## LaBiAl₂O₆ (No. 155)
hybrid DFT (HSE06) results
calculated VBM–CBM gap: 3.77 eV

## ZnSnO2 (P4/nmm)
HSE06@PBE results
calculated VBM–CBM gap: 1.84 eV

## CrFeCuGa (No. 99)
LAK results
calculated VBM–CBM gap: 0.00 eV

## Cs₃CdBr₅ (No. 140)
TPSS results
calculated VBM–CBM gap: 3.39 eV

## WSe2 (Pa-3)
hybrid DFT (HSE06) results
calculated VBM–CBM gap: 0.00 eV
experiment: WSe2 (P63/mmc): band gap 1.2 eV (n-type)

## NiRhCo2 (P3m1), on the lattice of RuRhCo2
vdW-DF-cx results
calculated VBM–CBM gap: 0.00 eV

## W3Se4Te2 (P3m1)
optB88-vdW results
calculated VBM–CBM gap: 0.00 eV

## Li₂AuIn (No. 216)
DFT (PBEsol) results
calculated VBM–CBM gap: 0.00 eV

## ScAlO3 (R-3c), at 20 GPa
AM05 results
calculated VBM–CBM gap: 4.10 eV

## Pt2Se3Te (P3m1), -1.6% biaxial strain in the (0001) plane
vdW-DF-C09 results
calculated VBM–CBM gap: 0.00 eV

## GdAgPb (No. 194)
DFT (PBEsol) results
calculated VBM–CBM gap: 0.00 eV

## TiPdSi2 (Pmn21), +3% uniaxial strain along [100], other dimensions held
DFT (PBE) results
calculated VBM–CBM gap: 0.00 eV

## ZrWGe₂Si₂ (No. 5), on the lattice of TiWGe2Si2
DFT (PBEsol) results
calculated VBM–CBM gap: 0.00 eV

## Y₃Si₆N₁₁ (No. 100), at 12 GPa
GFN1-xTB (tight binding) results
calculated VBM–CBM gap: 0.56 eV

## ScInN₂ (No. 187)
r2SCANh results
calculated VBM–CBM gap: 1.29 eV

## WZ aluminium arsenide, -1.5% biaxial strain in the (0001) plane
PBE0 results
calculated VBM–CBM gap: 2.99 eV
experiment: unstrained AlAs (F-43m): band gap 2.17 eV (300 K)